Simulation summary

| Formula | Symmetry | Case | Theory | Remark | Energy of substitution [eV] |
|---|---|---|---|---|---|
| hexagonal Hf<sub>5</sub>Zr | P-6m2, #187 | tungsten replacing hafnium (site 2 of 3), sublattice concentration 1/20 | DFT (PBE) | doubtful: it includes the strain energy of another functional's geometry | 1.3 |
| Al2PAs | P3m1 | Te substituting for As, 1 in 9 | PBE+D3(BJ) | doubtful: it includes the strain energy of another functional's geometry | 1.3 |
| tetragonal NbO<sub>5</sub>P | P4/nmm, #129 | arsenic replacing phosphorus, sublattice concentration 1/4 | r2SCAN meta-GGA | doubtful: it includes the strain energy of another functional's geometry | 4.4 |
| GaIn<sub>5</sub>S<sub>6</sub> | - | zinc replacing indium (site 2 of 3) in a sheet, sublattice concentration 1/15 | r2SCAN meta-GGA | - | 1.1 |
| triclinic Al<sub>5</sub>Mo | P-1, #2 | germanium replacing aluminum (next to 9 Al and 3 Mo), sublattice concentration 1/30 | DFT (PBE) | - | 0.8 |
| TaMoS2Te2 | P-6m2 | Sb substituting for Mo, 1 in 4 | rev-vdW-DF2 | - | 3.2 |
| trigonal Al<sub>4</sub>N<sub>3</sub>P | P3m1, #156 | germanium replacing phosphorus, sublattice concentration 1/4 | DFT (PBEsol) | - | 1.3 |
| trigonal Al<sub>3</sub>AsP<sub>2</sub> | P3m1, #156 | antimony replacing arsenic, sublattice concentration 1/4 | PET-OMat-S (machine-learned potential) | - | 1.1 |
| monoclinic Ge<sub>2</sub>Si<sub>3</sub> | Cm, #8 | aluminum replacing silicon (site 4 of 6), sublattice concentration 1/18 | PBE+rVV10L | doubtful: it includes the strain energy of another functional's geometry | 0.6 |
| trigonal HgO<sub>6</sub>Sb<sub>2</sub> | P-31m, #162 | phosphorus replacing antimony, sublattice concentration 1/6 | PBE+D4 | doubtful: it includes the strain energy of another functional's geometry | -2.2 |
| Mg2Zn2SSe3 | P3m1 | N substituting for S, 1 in 4 | DFT-LDA | doubtful: it includes the strain energy of another functional's geometry | 2.6 |
| triclinic As<sub>3</sub>Ga<sub>3</sub>In<sub>2</sub>Sb<sub>2</sub> | P1, #1 | germanium replacing antimony (next to 1 Ga and 3 In), sublattice concentration 1/6 | SevenNet-l3i5 (machine-learned potential) | - | 0.1 |
| tetragonal C<sub>2</sub>HfTa | P4/mmm, #123 | fluorine replacing carbon (next to 2 Hf and 4 Ta), sublattice concentration 1/16 | SevenNet-0 (machine-learned potential) | - | -2.0 |
| trigonal GaIn<sub>3</sub>Se<sub>3</sub>Te | P3m1, #156 | bromine replacing selenium (site 3 of 3), sublattice concentration 1/12 | DFT-LDA | doubtful: it includes the strain energy of another functional's geometry | 0.3 |
| rutile GeO<sub>2</sub> | - | antimony replacing germanium, sublattice concentration 1/8 | revTPSS | doubtful: it includes the strain energy of another functional's geometry | 2.4 |
| trigonal Se<sub>2</sub>Sn<sub>3</sub>Te | P-3m1, #164 | bismuth replacing tellurium, sublattice concentration 1/4 | DFT (PBEsol) | - | 1.0 |